First-principles data

formula  case  method  remark  result
Sr,Ta:Hf$_{0.5}$Zr$_{0.5}$O$_{2}$, orthorhombic Pbcn, 6.25% Sr + 12.5% Ta on cation sites  stress-free, one quasi-random Hf13Zr13Ta4Sr2O64 cell  r2SCAN+rVV10  not checked against measurements  energy difference from the polar Pca2_1 phase, E − E(Pca2_1) 42.1 meV per formula unit
the reaction Ti(N(CH3)2)2Cl2* → Ti(N(CH3)2)2Cl* + Cl* on Si-terminated C54-TiSi2(111) precovered with 8.8 Si per nm²  1.36 nm² cell  harmonic transition-state theory on optB88-vdW//rev-vdW-DF2  the same calculation in rev-vdW-DF2 missed its lab check on clean surfaces' barriers; DFT didn't follow the whole path; may be too fast, as any rise to the separated fragments isn't counted  log10 of the forward rate constant in s⁻¹ at 200 °C 8.8; log10 of the forward rate constant in s⁻¹ at 300 °C 9.7; log10 of the forward rate constant in s⁻¹ at 400 °C 10.3; log10 of the fraction of gas-phase collisions with the surface that lead to reaction at 300 °C -1.8
amorphous mixed oxide of indium, gallium and zinc in the atomic proportions 1:3:6  84 O atoms, defect-free, quenched sample 7  HSE06 on r2SCAN geometries  such values missed their lab check; a learned potential made the glass  ¹⁷O C_Q magnitude averaged over all sites 4.00 MHz; mean oxygen-17 quadrupolar coupling magnitude C_Q for the 48 atoms with 3 metal nearest neighbours 5.03 MHz; mean oxygen-17 quadrupolar coupling magnitude C_Q for the 35 atoms with 4 metal nearest neighbours 2.60 MHz
cleavage of the In–O bond by H$_{2}$SO$_{4}$ in water for the In(OH)$_{2}$(H$_{2}$O)-OIn(OH)$_{2}$(H$_{2}$O) cluster model of In$_{2}$O$_{3}$  3 further explicit waters, etchant at 1 mol/L, its parts already together, an alternative to the lowest path found, a path on which the metal first binds the new group  ωB97M-V/SMD//B3LYP-D4  this method missed its lab check; the metal has fewer neighbors than in many solids, so may react far more easily than its film; the metal may hold too few waters; ωB97M-V's barriers on metals are below measured ones; forms with a further bridge, which can be much lower, were left out  Gibbs free energy barrier at 25 °C (largest rise from the reactants or any preceding minimum) 60.9 kJ/mol